Calculated properties

- zinc-blende ZnS, Te incorporated on the S sublattice: r²SCAN Bader charge of the Te atom (defect charge 0) -0.61 e
- an extra Cl atom in amorphous Ta4N, in one cell, at the highest saddle of the easiest endless path, with nearby atoms Ta 2.47, Ta 2.47, Ta 2.49, Ta 2.51, Ta 2.62, Ta 2.98 Å away: r²SCAN (remark: a learned potential made the glass) Bader charge of Cl -0.98 e, rough partial volume of Cl 19.8 Å³, largest displacement of a host atom (one of Ta) 1.59 Å
- otherwise H-covered InN(0001), reaction N2H4(g) + CH3* → N2H3* + CH4(g) (exchange with a surface group; the molecule's H atom bonds to the surface group's C atom, and the rest of the molecule stays on the surface) at a surface In atom, H on three top atoms in four, a neighbouring In bears H, 1.30 nm² cell: rev-vdW-DF2//r2SCAN+rVV10 (remark: not checked against measurements) activation barrier (from the adsorbed state) 1.28 eV, transition-state energy (relative to the separated reactants) -0.18 eV, reverse barrier (from the adsorbed products) 0.49 eV
- Zr(NMe2)4 adsorbed on α-cristobalite SiO2(101) with 4.9 F per nm², coverage 0.61 per nm², reacted: split into ZrC6H18N3F (with F from the surface, on O and Si) and C2H6N (on Si), 1 Zr-N bond opened: RPBE-D3//r2SCAN+rVV10 (remark: not checked against measurements; other products may be lower) reactive adsorption energy from the gas (negative if exothermic) -0.78 eV
- NbSi2 (P6222), H trapped at a vacancy of Nb: PBEsol on rescaled r2SCAN geometries (remark: not checked against measurements) log10 of the vacancies per host atom needed to trap half of the H (100 °C) -7.3, log10 of the vacancies per host atom needed to trap half of the H (400 °C) -4.4, log10 of the vacancies per host atom needed to trap half of the H (800 °C) -3.1
- copper (Cu) (Fm-3m), ordered alloy formed by replacing 1 out of every 16 Cu atoms with Ge, neutral Cu₁₅Ge cell of space group Im-3m, uniaxial tension along [110], other stress components relaxed: RPBE true tensile stress (at 1% tensile strain) 1.08 GPa, true tensile stress (at 2.5% tensile strain) 2.34 GPa, true tensile stress (at 5% tensile strain) 3.67 GPa, true tensile stress (at 6.2% tensile strain) 3.93 GPa, true tensile stress (at 7.5% tensile strain) 4.09 GPa, true tensile stress (at 8.1% tensile strain) 4.04 GPa
- bilayer of H-WSTe (S-W-Te from the bottom) on H-WSTe (Te-W-S from the bottom) in AbA BaB stacking, site order: bottom to top, uppercase = anion: optB86b-vdW (remark: not checked against measurements) interlayer shear mode of rigid layers 13.1 cm-1, interlayer breathing mode of rigid layers 27.1 cm-1
- pristine rhodium (111) substrate, C atom (bonded to 3 H and N; one of 8 alike) of intact adsorbed Zr(NMe2)4, coverage 1.01 × 10¹⁴ cm⁻²: PBEsol ΔSCF on r2SCAN+rVV10 geometries (remark: not checked against measurements) core-level C 1s binding-energy shift (relative to C bonded to 3 H and N in gaseous Zr(NMe2)4, a mean over 8 such atoms, after adding the adsorbate-free surface's work function) -0.33 eV
- Sb-for-Si substitution at the CSL interface of tetragonal MoSi₂(110) and WC-type TaN(0001) (Ta-terminated), one impurity atom per 0.71 nm², near-coincidence match of 4:9 surface cells, in-plane rotation 0.1°, misfit accommodated by straining TaN 2.8% and 2.5%: RPBE (remark: the same calculation in r2SCAN missed its lab check; an idealized interface, with no sites tried inside the TaN; the conductor would break within itself first) Rice-Wang change in the work of separation per solute atom (negative if embrittling) (solute on the TaN fracture surface) -3.28 eV
- Ti substituting for Cu at the coincidence interface of Al-terminated θ-CuAl2(001) with Ti(0001), one solute atom per 1.08 nm², matched at 3:15 surface cells, rotated by 15°, Ti strained by 0.1% and -3.6%: RPBE (remark: the same calculation in r2SCAN missed its lab check; an idealized interface, with no sites tried inside the Ti; the partner has distorted; the interface was relaxed in a higher electronic state; may depend strongly on the coverage; the conductor would break within itself first; the fracture surfaces are metastable) Rice-Wang change in the work of separation per solute atom (negative if embrittling) (solute on the CuAl2 fracture surface) 0.80 eV
- aqueous reaction of water with the SiO₂ model cluster Si(OH)₂F-OSiH₃ that breaks the Si–O bond, 1 additional explicit water molecule(s), neat water, associative pathway: LC-ωPBE-D3(BJ)/SMD//B3LYP-D4 (remark: this method missed its lab check; the change with temperature is unreliable) log10 of the Eyring rate per bond in s⁻¹ (80 °C, in pure water) -0.4, log10 of the Eyring rate per bond in s⁻¹ (160 °C, in pure water) 0.4
- ordered Hf₀.₅Zr₀.₅O₂ (P2₁), Pb incorporated on the Zr sublattice, chemically ordered alloy: r²SCAN distance from the Pb atom to its nearest neighbour, O (charge 0) 2.09 Å, displacement of the Pb atom from the lattice site (charge 0) 0.05 Å
- amorphous ternary oxide containing indium and gallium in a mole ratio of 2 to 1, O atom (bonded to 3 In and 1 Ga at 1.95 to 2.22 Å), defect-free, melt-quenched sample 7: HSE06 on r2SCAN geometries (remark: such values missed their lab check; a learned potential made the glass) quadrupole coupling C_Q of ¹⁷O -1.97 MHz
- a-InGaZnO (In:Ga:Zn = 1:4:1), Ga atom (bonded to 4 O; 2.92 Å from the defect) at an O vacancy holding two H (charge 0; as two H on metals; the missing O was bonded to 3 Ga; nearest metals Ga at 2.1 Å, Ga at 2.3 Å, Ga at 2.9 Å, Zn at 3.0 Å and Ga at 3.2 Å): LAK on r2SCAN geometries (remark: such values missed their lab check; a learned potential made the glass; includes a lasting rearrangement of the glass) quadrupole coupling C_Q of ⁷¹Ga -17.0 MHz
- 4H-carborundum, Nb incorporated on the Si sublattice, 4H, Si(k) site, neutral charge state, 1 unpaired electron, defect concentration 1 × 10²⁰ cm⁻³, directionally averaged: r2SCAN + T-matrix and Boltzmann transport (remark: this method missed its lab check; leaves out scattering by the defect's spin or reorientation; rough, as its electronic state depends on the k-points; the force constants are rough) lattice thermal conductivity at 300 K (free paths limited by boundaries to 20 nm) 25.0 W/(m K), lattice thermal conductivity at 300 K (free paths limited by boundaries to 100 nm) 51.3 W/(m K), lattice thermal conductivity at 300 K (free paths limited by boundaries to 1000 nm) 79.6 W/(m K)
- freestanding corundum-type Al₂O₃ (α phase, R-3c) nanosheet with (10-10) faces and a thickness of 12 cation layers, hkl for a 4.8 × 4.8 × 13.0 Å cell, surface substitution of 2 × (2 N for 3 O) per 62 Å² cell per side: r2SCAN+rVV10 (remark: not checked against measurements) mean bond length of N bound to 3 cations (at the surface) 1.81 Å, mean Bader charge of N bound to 3 cations (at the surface) -2.30 e, mean bond length of N bound to 4 cations (at the surface) 1.93 Å, mean Bader charge of N bound to 4 cations (at the surface) -2.37 e, mean bond length of O bound to 2 cations (at the surface) 1.73 Å, mean Bader charge of O bound to 2 cations (at the surface) -1.62 e
- monoclinic hafnium(IV) oxide, Sc–C complex (Sc_{Hf}–C_{O}), charge +1, spin 1, on the O site with 3 Hf at a mean 2.08 Å, about C1 symmetry, nucleus: Hf with 6 O at 2.04 to 2.27 Å and 1 C at 2.46 Å, 2.46 Å from the atom with the most spin: HSE (remark: the ground state is unsure) net spin on the atom (in its Voronoi cell) 0.092 electrons, net s spin on the atom (in its PAW sphere) 0.003 electrons, net p spin on the atom (in its PAW sphere) 0.005 electrons, net d spin on the atom (in its PAW sphere) 0.069 electrons
- gaseous SnCl4(NH3), name: amminetetrachlorotin: binary-encounter-Bethe (BEB) theory on G0W0 levels//ωB97X-D3(BJ) (remark: not checked against measurements) total electron-impact ionization cross section at 100 eV 19.4 Å², total electron-impact ionization cross section at 200 eV 14.9 Å², total electron-impact ionization cross section at 500 eV 8.47 Å², total electron-impact ionization cross section at 1000 eV 5.06 Å²
- a-InGaZnO (In:Ga:Zn = 1:2:1), Ga atom (bonded to 4 O; 3.40 Å from the defect) (the higher in coupling of 2 such) at an O vacancy (charge +2; the missing O was bonded to 1 In, 1 Ga and 1 Zn; nearest metals Ga at 1.9 Å, Zn at 2.1 Å, In at 3.0 Å, In at 3.1 Å and In at 3.4 Å): LAK on r2SCAN geometries (remark: such values missed their lab check; a learned potential made the glass; the structure isn't a minimum in HSE06; includes a lasting rearrangement of the glass) quadrupole coupling C_Q of ⁷¹Ga 20.3 MHz
- Ge(100)-2×1 saturated with one SH and one H per dimer (SH groups aligned on one side of the row), band of the Ge-H stretch of GeH bonded to three Ge (4 modes per cell) at the reacting site before the step S-H* + HfCl4 → S-HfCl3* + HCl, 1.3 nm² surface cell: rev-vdW-DF2 mean length of the stretching bonds 1.554 Å
- zinc-blende gallium monophosphide, Re incorporated on the Ga sublattice, μi = μi(pure element) for every species: HSE (remark: a hybrid suits this metal reservoir poorly; not checked against measurements) formation energy with Fermi level in mid gap 2.48 eV, most stable charge with Fermi level in mid gap 0.00 e, formation energy with Fermi level at valence band top (charge +1) 2.12 eV, formation energy with Fermi level at valence band top (charge 0) 2.48 eV, formation energy with Fermi level at valence band top (charge -1) 4.22 eV
- clean platinum (111) surface, reaction N2H4 → NHNH2* + H* (dissociative adsorption), 1.07 nm² supercell: r2SCAN+rVV10 (remark: its electronic state is in doubt) Bader charge of the reacting N atom at the transition state -0.61 e, Bader charge of the reacting H atom at the transition state 0.21 e
- reaction CH3* → CH2* + H* on Si-terminated C54-TiSi2(111) precovered with 10.3 CH3 per nm², supercell area of 1.36 nm²: RPBE//rev-vdW-DF2 (remark: the surface itself rearranges; the layer rearranges into a lower form than its reference; the layer has a lower arrangement that the search missed; counts from the reactant's rearranged layer; may include a further rebuilding of the surface) activation barrier from the adsorbed reactant 0.95 eV
- single Ti atom adsorbed on a free-standing 2H-WS₂ monolayer at +2% biaxial strain: rev-vdW-DF2 (remark: not checked against measurements) formation energy when neutral (from hcp Ti) 2.14 eV
- one Cr atom on free-standing monolayer 1H-MoS₂ with one S vacancy in the top face, under 6% biaxial tensile strain, adsorption from the upper side, 80 sheet atoms per supercell: HSE06+rVV10 on r2SCAN+rVV10 geometries highest filled level relative to the vacuum (on the atom's side) -5.93 eV, lowest empty level relative to the vacuum (on the atom's side) -5.56 eV
- amorphous In-Ga-Zn oxide (In:Ga:Zn = 2:1:3), O atom (neighbours In at 2.05 Å (which has 5 O), In at 2.09 Å (6 O), In at 2.11 Å (6 O); 2.95 Å from the defect) at interstitial H (charge -1; as H on metal; nearest metals Zn at 1.7 Å, In at 1.9 Å, Zn at 2.9 Å, Zn at 3.4 Å and Ga at 3.5 Å): HSE06 on r2SCAN geometries (remark: such values missed their lab check; a learned potential made the glass; usually not the lowest form at this charge; includes a lasting rearrangement of the glass) quadrupole coupling C_Q of ¹⁷O 4.70 MHz, field-gradient asymmetry η 0.40
- Ti-site co-substituted CaTiO₃ perovskite (1 Mg + 2 Nb, 8-f.u. cell), lowest-energy configuration found, zero stress, space group P1, pseudocubic axes with a ≤ b ≤ c: GGA-PBEsol (remark: not checked against measurements; the cell is polar, so this may be a frozen ferroelectric's response; includes local shifts around the defects) ionic polarization from formal charges 5.2 μC/cm²
- β-Si₃N₄(10-10) covered with NH₂ (4.5 nm⁻²) and NH (4.5 nm⁻²), band of the symmetric N-C stretch of CH3 bonded to N (3 modes per cell) at the reacting site after the step N-H* + Hf(NMe2)4 → N-Hf(NMe2)3* + HNMe2, 1.3 nm² surface cell: GGA-PBEsol (remark: the product may have lower forms) mean length of the stretching bonds 1.442 Å
- amorphous In-Ga-Zn oxide (In:Ga:Zn = 1:3:6), O atom (neighbours Zn at 1.95 Å (which has 4 O), Zn at 1.96 Å (4 O), Zn at 2.01 Å (4 O), Zn at 2.11 Å (4 O); 2.0 Å from the defect) at an O vacancy (charge +2; the missing O was bonded to 1 Ga and 3 Zn; nearest metals Zn at 2.0 Å, Zn at 2.1 Å, Zn at 2.1 Å, Ga at 2.5 Å and Zn at 3.2 Å), 1 eV broadening, energy scale calibrated to ZnO's measured peak: LAK with a full core hole on r2SCAN geometries (remark: not checked against measurements; a learned potential made the glass) peak cross-section of the O K-edge absorption (1st of 4 peaks) 1.08 Mb, peak cross-section of the O K-edge absorption (2nd of 4 peaks) 0.77 Mb, peak cross-section of the O K-edge absorption (3rd of 4 peaks) 0.56 Mb, peak cross-section of the O K-edge absorption (4th of 4 peaks) 0.45 Mb
- Si(CH3)2(N(C(CH3)(NCH3))(CH3)) adsorbed on Co(0001): rev-vdW-DF2 (remark: this method missed its lab check) formation energy (against CH4(g), NH3(g), SiH4(g) and H2(g)) 2.57 eV
- O-covered Ir(111) (0.25 ML, fcc sites, 2×2), Cl atom (bonded to W; Cl-W 2.26 Å) of intact adsorbed WOCl4, coverage 0.98 × 10¹⁴ cm⁻²: r2SCAN ΔSCF on r2SCAN+rVV10 geometries (remark: not checked against measurements; partly dissociated, with a bond stretched by over 18%; at best metastable, as a reacted form is lower; a bond of the surface opens) core-level Cl 2p3/2 binding-energy shift (relative to Cl bonded to W in gaseous WOCl4, after adding the adsorbate-free surface's work function) -2.14 eV, initial-state part of the Cl 2p3/2 shift (relative to Cl bonded to W in gaseous WOCl4, after adding the adsorbate-free surface's work function) -0.49 eV, final-state (screening) part of the Cl 2p3/2 shift (relative to Cl bonded to W in gaseous WOCl4, after adding the adsorbate-free surface's work function) -1.65 eV
- diamond cubic Si (Fd-3m), interstitial Co, charge 0, spin 1/2, about D3d symmetry, nucleus: Co with 6 Si at 2.33 Å, part of the defect and with the most spin: r2SCAN on HSE06 geometries (remark: transition-metal guests' couplings missed their lab check; not HSE06's ground state; the orbital term is left out, and may be large; in a test radical the isotropic part was over 25% off the all-electron value) isotropic ⁵⁹Co hyperfine coupling a 206 MHz, axial ⁵⁹Co hyperfine coupling b (A∥ = a + 2b) 124 MHz